First-principles data

HSE06 gives Ru₄NiGe₅ (space group C2/m) a DOS within ~0.2 eV of EF of 0.356 states/eV per atom.

PET-MAD-S 1.6 (machine-learned potential) gives LaRuIrAsP (space group C222₁) an average volume per atom of 19 Å^3/atom.